PBEsol ΔSCF on r²SCAN+rVV10 geometries predicts that a surface Hf atom (bonded to 6 O, and to F of the adsorbate; 0.9 Å below the adsorbate-free surface's top heavy atom; one of 2 alike) beside reacted F2 (split into 2 × F (on Hf)) on hydroxylated monoclinic HfO2(001) surface (7.6 bridging OH/nm²) (adsorbate coverage of 0.95 per nm²) (remark: its lab check passed, but had no case like this; other products may be lower; less sure for a transition metal in a compound) has a Hf 4f7/2 binding energy shift relative to the substrate peak of -0.11 eV.